Simulation summary

DFT-PBEsol gives Hf5Zn [P-62m] a formation energy from the elements of 0.00 eV atom⁻¹. DFT-HSE06 predicts that Pt2 Ru1 [No. 164] has a V/N of 14.5 Å^3/atom. r2SCAN50 gives Pb2 Se3 Sn1 [No. 59] a V/N of 29.4 Å^3/atom. RPA@r2SCAN gives Ag1 Hf1 Zn1 [No. 187] a formation energy from the elements of -0.05 eV atom⁻¹.